{"compound": "titanium tin antimonide Ti6SnSb", "space_group": "Amm2", "method": "r²SCAN", "3d-projected electron count per Ti site in the occupied bands": 3.0, "band center ε_3d − E_F of occupied Ti states [eV]": -1.33, "5s-projected electron count per Sn site in the occupied bands": 1.4, "band center ε_5s − E_F of occupied Sn states [eV]": -8.44, "5p-projected electron count per Sn site in the occupied bands": 3.3, "band center ε_5p − E_F of occupied Sn states [eV]": -3.18}
{"compound": "Ce2Te7O17Br2", "space_group": "P2/c", "method": "r²SCAN", "5d-projected electron count per Ce site in the occupied bands": 1.4, "Ce 5d-band center vs. VBM (occupied states) [eV]": -3.56, "4f-projected electron count per Ce site in the occupied bands": 0.9, "Ce 4f-band center vs. VBM (occupied states) [eV]": -2.10, "5s-projected electron count per Te site in the occupied bands": 1.4, "Te 5s-band center vs. VBM (occupied states) [eV]": -8.46}
{"compound": "Tl2PbNpCl8", "space_group": "P2/m", "method": "r²SCAN+U", "6s-projected electron count per Tl site in the occupied bands": 1.9, "Tl 6s-band center vs. VBM (occupied states) [eV]": -3.17, "6p-projected electron count per Tl site in the occupied bands": 0.7, "6s-projected electron count per Pb site in the occupied bands": 2.0, "Pb 6s-band center vs. VBM (occupied states) [eV]": -6.50, "6p-projected electron count per Pb site in the occupied bands": 1.2}
{"compound": "C6H6CuIN2O", "space_group": "P21/c", "method": "r²SCAN+rVV10", "2p-projected electron count per N site in the occupied bands": 3.6, "N 2p-band center vs. VBM (occupied states) [eV]": -6.29, "1s-projected electron count per H site in the occupied bands": 0.6, "H 1s-band center vs. VBM (occupied states) [eV]": -7.67, "5p-projected electron count per I site in the occupied bands": 5.5, "I 5p-band center vs. VBM (occupied states) [eV]": -3.13}
{"compound": "calcium ruthenium gallium carbide Ca2Ru2Ga2C", "space_group": "C2/m", "method": "r²SCAN", "4d-projected electron count per Ru site in the occupied bands": 7.4, "band center ε_4d − E_F of occupied Ru states [eV]": -2.45, "4s-projected electron count per Ga site in the occupied bands": 1.3, "band center ε_4s − E_F of occupied Ga states [eV]": -6.41, "4p-projected electron count per Ga site in the occupied bands": 2.5, "band center ε_4p − E_F of occupied Ga states [eV]": -2.10}
{"compound": "Cs3TiOF5", "space_group": "I4mm", "method": "r²SCAN", "5p-projected electron count per Cs site in the occupied bands": 5.9, "Cs 5p-band center vs. VBM (occupied states) [eV]": -6.02, "3d-projected electron count per Ti site in the occupied bands": 1.9, "Ti 3d-band center vs. VBM (occupied states) [eV]": -2.33, "2p-projected electron count per O site in the occupied bands": 4.9, "O 2p-band center vs. VBM (occupied states) [eV]": -0.25}
{"compound": "thallium copper mercury fluoride TlCuHg2F8", "space_group": "P-1", "method": "r²SCAN+U", "6s-projected electron count per Tl site in the occupied bands": 1.2, "band center ε_6s − E_F of occupied Tl states [eV]": -4.38, "6p-projected electron count per Tl site in the occupied bands": 0.5, "band center ε_6p − E_F of occupied Tl states [eV]": -5.26, "3d-projected electron count per Cu site in the occupied bands": 9.1, "band center ε_3d − E_F of occupied Cu states [eV]": -4.84}
{"compound": "intermetallic Sc3Pd2In", "space_group": "P4/mmm", "method": "r²SCAN", "3d-projected electron count per Sc site in the occupied bands": 1.8, "band center ε_3d − E_F of occupied Sc states [eV]": -2.20, "4d-projected electron count per Pd site in the occupied bands": 9.3, "band center ε_4d − E_F of occupied Pd states [eV]": -3.69, "5s-projected electron count per In site in the occupied bands": 1.2, "band center ε_5s − E_F of occupied In states [eV]": -5.90}
{"compound": "MnCoRuSb", "space_group": "F-43m", "method": "r²SCAN", "5s-projected electron count per Sb site in the occupied bands": 1.5, "band center ε_5s − E_F of occupied Sb states [eV]": -11.19, "5p-projected electron count per Sb site in the occupied bands": 3.5, "band center ε_5p − E_F of occupied Sb states [eV]": -5.15}
{"compound": "Pb4FeSb3O13", "space_group": "R3m", "method": "r²SCAN+U", "6s-projected electron count per Pb site in the occupied bands": 1.8, "Pb 6s-band center vs. VBM (occupied states) [eV]": -5.50, "6p-projected electron count per Pb site in the occupied bands": 1.0, "Pb 6p-band center vs. VBM (occupied states) [eV]": -3.11, "3d-projected electron count per Fe site in the occupied bands": 5.6, "Fe 3d-band center vs. VBM (occupied states) [eV]": -5.58}
{"compound": "BaSrYCu4O8", "space_group": "Amm2", "method": "r²SCAN", "2p-projected electron count per O site in the occupied bands": 5.1, "band center ε_2p − E_F of occupied O states [eV]": -3.33}
{"compound": "lanthanum aluminum oxide La3AlO", "space_group": "Pm-3m", "method": "r²SCAN+rVV10", "2p-projected electron count per O site in the occupied bands": 4.6, "band center ε_2p − E_F of occupied O states [eV]": -5.51}
{"compound": "yttrium tin silicide Y5Sn2Si2", "space_group": "Cmce", "method": "r²SCAN", "3p-projected electron count per Si site in the occupied bands": 3.1, "band center ε_3p − E_F of occupied Si states [eV]": -2.15}
{"compound": "Er2Nb3Ge4", "space_group": "Pnma", "method": "r²SCAN", "5d-projected electron count per Er site in the occupied bands": 2.3, "band center ε_5d − E_F of occupied Er states [eV]": -2.50, "4d-projected electron count per Nb site in the occupied bands": 4.3, "band center ε_4d − E_F of occupied Nb states [eV]": -2.05, "4s-projected electron count per Ge site in the occupied bands": 1.3, "band center ε_4s − E_F of occupied Ge states [eV]": -9.03}
{"compound": "intermetallic Cu6InAl6", "space_group": "Immm", "method": "r²SCAN", "3p-projected electron count per Al site in the occupied bands": 2.4, "band center ε_3p − E_F of occupied Al states [eV]": -4.24}
{"compound": "intermetallic MoRhPt2", "space_group": "I-4m2", "method": "r²SCAN", "4d-projected electron count per Mo site in the occupied bands": 5.1, "band center ε_4d − E_F of occupied Mo states [eV]": -3.24, "4d-projected electron count per Rh site in the occupied bands": 8.2, "band center ε_4d − E_F of occupied Rh states [eV]": -2.96, "5d-projected electron count per Pt site in the occupied bands": 8.8, "band center ε_5d − E_F of occupied Pt states [eV]": -4.00}
{"compound": "intermetallic DyAu2In", "space_group": "Fm-3m", "method": "r²SCAN", "5p-projected electron count per In site in the occupied bands": 2.4, "band center ε_5p − E_F of occupied In states [eV]": -3.14}
{"compound": "intermetallic AuInGa2", "space_group": "R3m", "method": "r²SCAN", "4s-projected electron count per Ga site in the occupied bands": 1.3, "band center ε_4s − E_F of occupied Ga states [eV]": -5.98, "4p-projected electron count per Ga site in the occupied bands": 2.0, "band center ε_4p − E_F of occupied Ga states [eV]": -3.73}
{"compound": "zinc nickel gallium oxide ZnNiGaO4", "space_group": "C2/c", "method": "r²SCAN+U", "4p-projected electron count per Ga site in the occupied bands": 0.7, "Ga 4p-band center vs. VBM (occupied states) [eV]": -4.68, "2p-projected electron count per O site in the occupied bands": 5.1, "O 2p-band center vs. VBM (occupied states) [eV]": -3.49}
{"compound": "cesium lithium bismuth fluoride Cs2LiBiF6", "space_group": "Fm-3m", "method": "r²SCAN", "5p-projected electron count per Cs site in the occupied bands": 5.9, "Cs 5p-band center vs. VBM (occupied states) [eV]": -5.79, "6s-projected electron count per Bi site in the occupied bands": 1.8, "Bi 6s-band center vs. VBM (occupied states) [eV]": -7.36, "6p-projected electron count per Bi site in the occupied bands": 1.0, "Bi 6p-band center vs. VBM (occupied states) [eV]": -3.96}
{"compound": "LaAgAl4Ge2", "space_group": "R-3m", "method": "r²SCAN", "3p-projected electron count per Al site in the occupied bands": 2.0, "band center ε_3p − E_F of occupied Al states [eV]": -4.13, "4s-projected electron count per Ge site in the occupied bands": 1.3, "band center ε_4s − E_F of occupied Ge states [eV]": -9.19, "4p-projected electron count per Ge site in the occupied bands": 3.1, "band center ε_4p − E_F of occupied Ge states [eV]": -3.23}
{"compound": "zinc cobalt iron oxide Zn3Co2Fe12O24", "space_group": "Imm2", "method": "r²SCAN+U", "2p-projected electron count per O site in the occupied bands": 5.2, "O 2p-band center vs. VBM (occupied states) [eV]": -3.26}
{"compound": "lanthanum zinc oxide La2ZnO4", "space_group": "C2/m", "method": "r²SCAN", "2p-projected electron count per O site in the occupied bands": 4.9, "O 2p-band center vs. VBM (occupied states) [eV]": -1.40}
{"compound": "Na2(H6TeO6)(SO4)", "space_group": "Cc", "method": "r²SCAN", "1s-projected electron count per H site in the occupied bands": 0.3, "H 1s-band center vs. VBM (occupied states) [eV]": -6.65, "5s-projected electron count per Te site in the occupied bands": 0.8, "Te 5s-band center vs. VBM (occupied states) [eV]": -10.87, "5p-projected electron count per Te site in the occupied bands": 1.4, "Te 5p-band center vs. VBM (occupied states) [eV]": -6.44}
{"compound": "nickel manganese telluride NiMn2Te4", "space_group": "Fd-3m", "method": "r²SCAN", "3d-projected electron count per Ni site in the occupied bands": 8.9, "band center ε_3d − E_F of occupied Ni states [eV]": -1.93, "3d-projected electron count per Mn site in the occupied bands": 5.5, "band center ε_3d − E_F of occupied Mn states [eV]": -3.47, "5s-projected electron count per Te site in the occupied bands": 1.9, "band center ε_5s − E_F of occupied Te states [eV]": -11.51}
{"compound": "Co6Sn4B", "space_group": "P63/mmc", "method": "r²SCAN", "3d-projected electron count per Co site in the occupied bands": 8.0, "band center ε_3d − E_F of occupied Co states [eV]": -1.81, "5s-projected electron count per Sn site in the occupied bands": 1.4, "band center ε_5s − E_F of occupied Sn states [eV]": -8.01, "5p-projected electron count per Sn site in the occupied bands": 2.7, "band center ε_5p − E_F of occupied Sn states [eV]": -3.78}
{"compound": "Sr3Ge2Si2", "space_group": "C2/m", "method": "r²SCAN", "4s-projected electron count per Ge site in the occupied bands": 1.6, "band center ε_4s − E_F of occupied Ge states [eV]": -8.32, "4p-projected electron count per Ge site in the occupied bands": 3.5, "band center ε_4p − E_F of occupied Ge states [eV]": -2.19, "3p-projected electron count per Si site in the occupied bands": 3.3, "band center ε_3p − E_F of occupied Si states [eV]": -2.98}
{"compound": "rhodium sulfide RhS4", "space_group": "P21/c", "method": "r²SCAN+rVV10", "4d-projected electron count per Rh site in the occupied bands": 8.0, "band center ε_4d − E_F of occupied Rh states [eV]": -3.06, "3p-projected electron count per S site in the occupied bands": 4.2, "band center ε_3p − E_F of occupied S states [eV]": -3.79}
{"compound": "magnesium nickel germanide MgNiGe2", "space_group": "Cmcm", "method": "r²SCAN", "3d-projected electron count per Ni site in the occupied bands": 8.9, "band center ε_3d − E_F of occupied Ni states [eV]": -2.64, "4s-projected electron count per Ge site in the occupied bands": 1.6, "band center ε_4s − E_F of occupied Ge states [eV]": -8.86, "4p-projected electron count per Ge site in the occupied bands": 3.1, "band center ε_4p − E_F of occupied Ge states [eV]": -4.14}
{"compound": "PbUBr6", "space_group": "C2/c", "method": "r²SCAN+rVV10", "4p-projected electron count per Br site in the occupied bands": 5.2, "Br 4p-band center vs. VBM (occupied states) [eV]": -2.48}
{"compound": "intermetallic La3Zn2Al9", "space_group": "Immm", "method": "r²SCAN", "5d-projected electron count per La site in the occupied bands": 2.6, "band center ε_5d − E_F of occupied La states [eV]": -2.16, "4f-projected electron count per La site in the occupied bands": 0.1, "band center ε_4f − E_F of occupied La states [eV]": -1.62, "3d-projected electron count per Zn site in the occupied bands": 9.9, "band center ε_3d − E_F of occupied Zn states [eV]": -7.68}
{"compound": "intermetallic Ta2CrMn8Al", "space_group": "Cm", "method": "r²SCAN", "5d-projected electron count per Ta site in the occupied bands": 4.2, "band center ε_5d − E_F of occupied Ta states [eV]": -2.25, "3d-projected electron count per Cr site in the occupied bands": 5.0, "band center ε_3d − E_F of occupied Cr states [eV]": -2.07, "3d-projected electron count per Mn site in the occupied bands": 5.7, "band center ε_3d − E_F of occupied Mn states [eV]": -2.85}